DFT results

* Mn2SeTe in P4/mmm: MS2 (remark: not the ground state) total magnetic moment per atom 2.42 μB per atom